Computed values

Compound & Space group & System & Method & Remark & Result \\
\hline
ordered PbSe$_{0.8}$Te$_{0.2}$ & Immm & - & HSE06 & - & calculated smallest direct gap 0.589 eV \\
Ti$_3$La & Cmmm & - & LDA & doubtful & mean Fermi velocity 2.384 10⁵ m/s \\
GaAuSiSe$_4$ & I-4 & - & PET-OMAD-S (machine-learned potential) & - & formation energy -0.35 eV per atom \\
Sn$_3$Zn$_2$LiTi$_6$ & C2/m & - & rev-vdW-DF2 & - & density of states within about 0.4 eV of the Fermi level 0.891 states/eV per atom \\
KScS2 & R-3m & - & WC & - & calculated band gap 1.61 eV \\
GaAlInAs$_2$P & Cm & - & PET-OMAD-S (machine-learned potential) & - & shear modulus (Hill average) 32.49 GPa; Young's modulus (Hill average) 83.48 GPa; highest zone-centre vibration of the computed cell 368.4 cm⁻¹; energy of mixing from InAl2As2P and InGa2As2P in the P3m1 structure 1.906 meV/atom; Poisson's ratio (Hill average) 0.285; Vickers hardness (empirical estimate) 4.905 GPa \\
GaInZn$_4$Sr$_2$Ge$_2$ & Amm2 & on the lattice of Sr2Zn4AlGaGe2 & PBEsol+D3(BJ) & - & density of states within about 0.2 eV of the Fermi level 0.247 states/eV per atom \\
GaAgSeTe & Cc & at 3 GPa & PBEsol & - & calculated smallest direct gap 0.377 eV \\
InZrHf$_2$C & P4/mmm & on the lattice of Hf2TiInC & LDA & - & density of states within about 0.2 eV of the Fermi level 0.500 states/eV per atom \\
Ti$_5$ZrC$_6$ & P-3m1 & - & HSEsol & - & calculated band gap 0.00 eV \\
CuSiP$_2$ & I-42d & - & vdW-DF2 & - & formation energy -0.14 eV per atom \\
Ag$_3$Cu$_5$ & Amm2 & - & EAM (force field) & without LO-TO splitting & highest zone-center phonon 216 cm⁻¹ \\
GaCuAg$_2$F$_6$ & C2/m & - & r2SCAN+D4 & - & static dielectric constant 7.4 \\
Nb$_2$TiYGe$_2$ & P4mm & - & SCAN & - & volume 19.2 Å³ per atom \\
Cd$_2$CaK$_2$Te$_4$ & C2/m & - & r2SCAN & - & volume 35.2 Å³ per atom \\
Sc$_2$O & I4$_1$/amd & - & MACE-MPA-0 (machine-learned potential) & - & formation energy -2.06 eV per atom \\
Pd$_3$PtSr$_2$ & R-3m & +1.6% biaxial strain in the (10-10) plane & r2SCAN & without LO-TO splitting & highest zone-center phonon 206 cm⁻¹ \\
PtPdTi$_2$Ge$_2$ & P-4m2 & - & rev-vdW-DF2 & - & volume 17.7 Å³ per atom \\
BiK$_2$LiI$_6$ & R3 & - & PET-MAD-S 1.6 (machine-learned potential) & without LO-TO splitting & highest zone-center phonon 230 cm⁻¹ \\
KRbLiVTe4 & I-4 & - & PBEsol & - & volume 36.1 Å³ per atom \\
BaSr3SnGe3 & Pmm2 & - & r2SCAN & without LO-TO splitting & highest zone-center phonon 180 cm⁻¹ \\
Bi$_3$S$_3$O$_2$ & I4/mmm & -1.5% uniaxial strain along [100] & r2SCAN+D3(BJ) & - & calculated smallest direct gap 0.441 eV \\
LaPdAsF & P4/nmm & - & optB88-vdW & - & density of states within about 0.2 eV of the Fermi level 0.892 states/eV per atom \\
Ga$_3$CuSb$_2$Te$_2$ & P-4m2 & - & r2SCAN & doubtful & lattice thermal conductivity along the c axis at 300 K 13.50 W/(m K) \\